Computed values

Calculations on tetragonal B2 Nb1 (No. 141) with MACE-MPA-0 (machine-learned potential) yield an enthalpy of formation of -0.7 eV atom⁻¹. Experimentally, B2 Nb1 (P6/mmm) has a formation enthalpy of -251.2 kJ/mol (298 K).
With AM05, we obtain for cubic Ag2 Li1 Si1 (No. 225) an atomic volume of 15 Å³/atom.
Calculations on orthorhombic Ge1 Ni2 Sc2 (No. 71) with HSE03 yield a lowest optical phonon frequency at Γ (imaginary shown as negative) of 120.1 1/cm.
With DFT-r2SCAN, we obtain for Zr2Al (I4/mcm) (+3% uniaxial strain along [100]) a lowest optical phonon frequency at Γ (imaginary shown as negative) of 86.91 1/cm.